rev-vdW-DF2//r2SCAN+rVV10 gives hexane adsorbed on hydroxylated α-Al2O3(0001), with 15.3 bridging OH per nm² (0.73 intact molecules per nm²) (remark: not checked against measurements) an Ead (negative values indicate attraction to the surface) of -0.53 eV.
rev-vdW-DF2 predicts that AlH3(N(CH3)3) adsorbed on Al-terminated RuAl(100) precovered with 22.3 Ru per nm² (slab area 1.07 × 10⁻¹⁴ cm² per cell) (remark: this method missed its lab check on clean surfaces; a bond is so stretched that an adsorbate may be little more than its pieces; the program warned about an electronic state; a pose with a barely broken bond is lower; an adsorbed state may be short-lived; it may split as it lands; the layer is metastable) has an adsorption energy, with more negative values meaning stronger binding of -5.70 eV and an adsorption energy penalty vs. the clean surface (positive = weaker binding) of -3.59 eV.
optB88-vdW//rev-vdW-DF2 predicts that the Al(N,N'-dimethylacetamidinate)I2 fragment on Al/Sc-terminated Al3Sc(111) (Me-amd: N,N'-dimethylacetamidinate) (remark: the same calculation in rev-vdW-DF2 missed its lab check; an adsorbate has partly split; some starts fell apart, so it may be short-lived) has an adsorption energy, with more negative values meaning stronger binding of -2.13 eV and a ΔEf (vs. Al(s), CH4(g), NH3(g), HI(g), H2(g)) of -1.26 eV.
optB88-vdW//rev-vdW-DF2 gives SiCl3I on Si-terminated hexagonal MoSi2(10-11) (remark: the same calculation in rev-vdW-DF2 missed its lab check) an adsorption energy, with more negative values meaning stronger binding of -0.66 eV and a formation energy w.r.t. HCl(g) + SiH4(g) + HI(g) + H2(g) of -3.75 eV.
rev-vdW-DF2//r2SCAN+rVV10 predicts that Ta(NtBu)(NEt2)3 adsorbed on bare anatase TiO2(101) (0.52 intact molecules per nm²) (remark: not checked against measurements) has an Ead (negative values indicate attraction to the surface) of -1.24 eV.
r2SCAN+rVV10 gives Zr(NMe2)4 adsorbed on bare β-Ga2O3(010) (0.73 intact molecules per nm²) (remark: not checked against measurements; partly dissociated, with a bond stretched by over 18%; the surface is metastable, as it has a lower form; a bond of the surface opens) an Ead (negative values indicate attraction to the surface) of -5.76 eV.
RPBE-D3//r2SCAN+rVV10 gives HNMe2 adsorbed on α-cristobalite SiO2(101) with 4.9 single silanols per nm² (0.61 intact molecules per nm²) (remark: the same calculation in r2SCAN+rVV10 missed its lab check) an Ead (negative values indicate attraction to the surface) of -0.82 eV.
HSE06-D3//r2SCAN+rVV10 gives OH adsorption on fluorinated bixbyite Y2O3(111), bridging F coverage 3.1 nm⁻² (0.52 intact molecules per nm²) (remark: not checked against measurements; the gap nearly closes, so it's sensitive to the cell and method; a bond of the surface opens) an Ead (negative values indicate attraction to the surface) of -1.69 eV.
HSE06-D3//r2SCAN+rVV10 predicts that octafluorocyclobutane adsorbed on AlN(0001), with NH2 on three in four of the top Al atoms and NH3 on the rest (1.00 intact molecules per nm²) (remark: not checked against measurements; the slab has an unscreened polarization field) has an Ead (negative values indicate attraction to the surface) of -0.25 eV.
RPBE//rev-vdW-DF2 predicts that adsorbed 1,3-C6H8 (cyclohexadiene) on Ni(111) (chd: 1,3-cyclohexadiene) (remark: the same calculation in rev-vdW-DF2 missed its lab check) has an adsorption energy, with more negative values meaning stronger binding of -0.13 eV and an E_f (vs. CH4(g), H2(g)) of 7.14 eV.
r2SCAN+rVV10 predicts that SiMeCl3 adsorbed on Si(100)-(2×1), with one H on each dimer atom (0.85 intact molecules per nm²) (remark: not checked against measurements) has an Ead (negative values indicate attraction to the surface) of -0.31 eV.
RPBE//rev-vdW-DF2 gives CH2NH on Co/Si-terminated CoSi(100) (remark: the same calculation in rev-vdW-DF2 missed its lab check) an adsorption energy, with more negative values meaning stronger binding of -1.23 eV and a formation energy referenced to gas-phase CH4, NH3 and H2 of 1.23 eV.
optB88-vdW//rev-vdW-DF2 gives SiH3N(CH3)2/Mo(111) (remark: the same calculation in rev-vdW-DF2 missed its lab check; some starts fell apart, so it may be short-lived) an adsorption energy, with more negative values meaning stronger binding of -2.23 eV and a formation energy w.r.t. CH4(g) + NH3(g) + SiH4(g) + H2(g) of -0.66 eV.
RPBE-D3//r2SCAN+rVV10 gives MeSH adsorbed on β-Si3N4(0001) with 6.0 F and 6.0 NH per nm² (0.67 intact molecules per nm²) (remark: not checked against measurements) an Ead (negative values indicate attraction to the surface) of -0.41 eV.
r2SCAN+rVV10//rev-vdW-DF2 predicts that AlHCl2 adsorbed on Al-terminated Al3Ti(110) (remark: the same calculation in rev-vdW-DF2 missed its lab check) has an adsorption energy, with more negative values meaning stronger binding of -2.12 eV and a ΔEf (vs. Al(s), HCl(g), H2(g)) of -3.80 eV.
RPBE//rev-vdW-DF2 predicts that NHNH adsorbed on Ru(0001) precovered with 11.8 O per nm² (1.02 nm² cell) (remark: the same calculation in rev-vdW-DF2 missed its lab check on clean surfaces) has an adsorption energy, with more negative values meaning stronger binding of -0.41 eV and an adsorption energy penalty vs. the clean surface (positive = weaker binding) of 1.24 eV.